compound & space group & system & functional & remark & result \\
\hline
L12 Pt$_{3}$Sn & Pm$\bar{3}$m, #221 & - & revPBE & - & density of states within about 0.2 eV of the Fermi energy 0.295 states/eV per atom; mean Fermi velocity ⟨v$_{F}$⟩ 3.093 10⁵ m/s \\
FePdAgIn & F-43m & at 4 GPa & SCAN & - & computed band gap E$_{g}$ 0.00 eV \\
VNbN2 & P3m1 & - & MACE-MPA-0 (machine-learned potential) & doubtful: it relaxed to a cell whose proportions differ from the given one's by over 8% & G$_{Hill}$ 36.82 GPa; Hill Young's modulus E$_{H}$ 103.3 GPa; elastic stiffness constant C$_{11}$ 243.9 GPa; elastic stiffness constant C$_{12}$ 178.9 GPa; elastic stiffness constant C$_{13}$ 139.5 GPa; elastic stiffness constant C$_{33}$ 209.7 GPa \\
monoclinic Ge4SSeTe2 & Pm & -1.5% isotropic strain within the (010) plane & AM05 & - & energy difference ΔE with respect to the unstrained lattice 2.990 meV per atom; average in-plane normal stress (+ tensile, − compressive) -1.360 GPa \\
Y3Si6N11 & P4bm & +3% biaxial strain in the (001) plane & r2SCAN meta-GGA & - & volume 12.5 Å3/atom \\
MoSi7C8 & R3m & -0.5% uniaxial strain along [0001] & GFN1-xTB (tight binding) & - & density of states within about 0.4 eV of the Fermi energy 0.124 states/eV per atom \\
AlGaO$_{3}$ & R3c, #161 & biaxial ε$_{∥}$ = -1%, (11$\bar{2}$0) plane & DFT (PBEsol) & - & lowest optical phonon frequency at Γ (imaginary shown as negative) 192.8 1/cm; orientationally averaged electronic relative permittivity ε$_{r}$,∞ 3.779; orientationally averaged refractive index in the long-wavelength limit 1.944 \\
Ce$_{2}$Sb & I4/mmm, #139 & - & DFT (PBE) & - & magnetic moment per atom 0.51 μB per atom \\
GaAlBi2 & P-4m2 & +4.5% shear strain between [100] and [001] & r2SCAN meta-GGA & - & energy difference ΔE with respect to the unstrained lattice 6.349 meV per atom; shear stress 1.421 GPa \\
In$_{2}$TeSe & R3m, #160 & - & HSE06@PBE & doubtful: the gap is so narrow that the bands may be crossed or inverted & computed minimum direct energy gap 0.168 eV \\
Cu$_{2}$MnN$_{2}$ & P$\bar{3}$m1, #164 & - & DFT (PBEsol) & - & enthalpy of formation 0.17 eV atom⁻¹ \\
PbIrPAs & P3m1, #156 & biaxial ε$_{∥}$ = -1%, (0001) plane & DFT (PBEsol) & - & computed band gap E$_{g}$ 0.00 eV \\